Compound & Case & Theory & Result \\
\hline
polar orthorhombic (Pca21) ZrO$_{2}$ with Ti on 12.5% of the cation sites & (111) film, -2% biaxial strain, Zr$_{28}$Ti$_{4}$O$_{64}$ SQS cell, homogeneous polarization switching via Pbcm with O crossing the cation planes & r2SCAN+rVV10 & volume per cation at the transition state 32.01 Å3; calculated band-gap energy (at the transition state) 3.48 eV \\
wurtzite AlN alloyed with Ga and Y at 8.33% and 8.33% of the cation sites, respectively & zero stress, one Al$_{40}$Ga$_{4}$Y$_{4}$N$_{48}$ SQS supercell, coherent switching path through the planar layered-hexagonal structure & r2SCAN+rVV10 & volume per cation at the transition state 20.81 Å3; axial ratio c/a of the saddle-point configuration 1.273; calculated band-gap energy (at the transition state) 3.20 eV \\